Computed values

With r2SCAN+rVV10, we obtain for an orthorhombic (Pca2_1) ZrO2(001) ferroelectric capacitor with W(110) electrodes at zero bias (8 cation planes thick, bcc W strained to fit the film, abrupt single-domain model, polarization counted from cubic fluorite, with 1/2 O removed for each outermost cation at its top interface, polarized toward the top interface, at the interface that the polarization points toward) (remark: not checked against measurements; the film reconstructed here) an areal number density of film O to electrode W contacts of 3.8 per nm², a length of the shortest contact between oxygen in the film and tungsten in the electrode of 2.03 Å, an average O(film)–W(electrode) bond length of 2.08 Å, an areal number density of film Zr to electrode W contacts of 30.0 per nm², a length of the shortest contact between zirconium in the film and tungsten in the electrode of 2.74 Å and an average Zr(film)–W(electrode) bond length of 3.24 Å.